Computed values

| Crystal | Case | Method | Remark | Result |
|---|---|---|---|---|
| a-Si3N4 with 4.3 NH2/nm² and 4.3 NH/nm² | reaction N-H* + MoCl5 → N-MoCl4* + HCl at a full inhibitor layer of benzenethiol (bound by PhSH + NH2* → C6H5S* + NH3; 3.4 per nm²), at a gas pressure of 10 Pa, in a 1.16 nm² simulation cell | transition-state theory on rev-vdW-DF2//r²SCAN+rVV10 | not checked against measurements; its edge-sharing tetrahedra may be unusually reactive; one patch of a glass that a learned potential made; the slab has a lower form; with estimated vibrations | common logarithm of the forward reaction rate coefficient (per second, from the adsorbed state) at 400 °C -8.1 |
| Ru(0001) (clean surface) | reaction HfCp(NMe2)3 → Hf(C5H5)(NMe2)2* + NMe2* (HfCp(NMe2)3 = (cyclopentadienyl)tris(dimethylamido)hafnium) at a full inhibitor layer of hexafluoroacetylacetone (enol) (bound by Hhfac → C5HO2F6* + ½ H2; 2.5 per nm²), at a gas pressure of 10 Pa, in a 1.57 nm² simulation cell | transition-state theory on optB88-vdW//r²SCAN+rVV10 | not checked against measurements; from a constrained structure, not a true saddle; the inhibitors move aside, over an unknown barrier; with estimated vibrations | common logarithm of the forward reaction rate coefficient (per second, from the adsorbed state) at 250 °C -16.9 |
| methylated a-SiO2 (SiOCH model) with 2.8 Si-CH3 and 1.4 OH per nm² | reaction C-H* + RuO4 → C-(RuO4·H)* at a full inhibitor layer of (dimethylamino)dimethyl(octyl)silane (bound by SiMe2(nOct)(NMe2) + H* → SiC10H23* + C2H7N; 0.7 per nm²), at a gas pressure of 10 Pa, in a 1.45 nm² simulation cell | transition-state theory on HSE06-D3(BJ)//r²SCAN+rVV10 | not checked against measurements; an unconfirmed saddle; one patch of a glass that a learned potential made; the slab may have a lower form; with estimated vibrations | common logarithm of the forward reaction rate coefficient (per second, from the adsorbed state) at 250 °C 1.8 |
| bare W(110) | reaction aniline → C6H6N* + H* (by C-H scission), 1.13 nm² cell, gas at 10 Pa | transition-state theory on optB88-vdW//r²SCAN+rVV10 | r2SCAN+rVV10 missed its lab check on sticking probabilities; with estimated vibrations | common logarithm of the forward reaction rate coefficient (per second, from the adsorbed state) at 250 °C 6.1 |
| a-Al2O3 (7.2 OH/nm²) | reaction O-H* + Mo(MeCp)(CO)2(NO) → O-Mo(CO)2(NO)* + MeCpH (Mo(MeCp)(CO)2(NO) = dicarbonyl(methylcyclopentadienyl)(nitrosyl)molybdenum) at a full inhibitor layer of aniline (bound by aniline + OH* → C6H6N* + H2O; 4.5 per nm²), at a gas pressure of 10 Pa, in a 1.11 nm² simulation cell | transition-state theory on HSE06-D3(BJ)//r²SCAN+rVV10 | not checked against measurements; from a constrained structure, not a true saddle; one patch of a glass that a learned potential made; the slab has a lower form; with estimated vibrations | common logarithm of the forward reaction rate coefficient (per second, from the adsorbed state) at 250 °C -62.2 |
| bare Mo(110) | reaction Ta(NtBu)(NMe2)3 → Ta(NMe2)3* + NtBu* (Ta(NtBu)(NMe2)3 = (tert-butylimido)tris(dimethylamido)tantalum), 1.12 nm² cell, gas at 10 Pa | transition-state theory on rev-vdW-DF2//r²SCAN+rVV10 | this method missed its lab check on sticking probabilities; crowded by its periodic images; with estimated vibrations | common logarithm of the forward reaction rate coefficient (per second, from the adsorbed state) at 250 °C 6.2 |
| a-HfO2 (6.7 OH/nm²) | reaction [C6H5N]H* + Hf(OtBu)4 → [C6H5N]Hf(OtBu)3* + tBuOH (Hf(OtBu)4 = tetrakis(tert-butoxo)hafnium) at a full inhibitor layer of aniline (bound by aniline + OH* → C6H6N* + H2O; 4.2 per nm²), at a gas pressure of 10 Pa, in a 1.19 nm² simulation cell | transition-state theory on rev-vdW-DF2//r²SCAN+rVV10 | not checked against measurements; crowded by its periodic images; from a constrained structure, not a true saddle; one patch of a glass that a learned potential made; the products lie above the transition state; with estimated vibrations | common logarithm of the forward reaction rate coefficient (per second, from the adsorbed state) at 250 °C -20.7 |
| native oxide of molybdenum, modeled as amorphous MoO3 with 4.1 OH per nm² | reaction [C2H3O2]* + Ru(tmm)(CO)3 → [C2H3O2]Ru(tmm)(CO)2* + CO (Ru(tmm)(CO)3 = tricarbonyl(trimethylenemethane)ruthenium) at a full inhibitor layer of acetic acid (bound by AcOH + OH* → C2H3O2* + H2O; 4.1 per nm²), at a gas pressure of 10 Pa, in a 1.46 nm² simulation cell | transition-state theory on optB88-vdW//r²SCAN+rVV10 | not checked against measurements; a structure isn't fully relaxed; from a constrained structure, not a true saddle; one patch of a glass that a learned potential made; the reference layer relaxed to a lower form; with estimated vibrations | common logarithm of the forward reaction rate coefficient (per second, from the adsorbed state) at 250 °C -4.1 |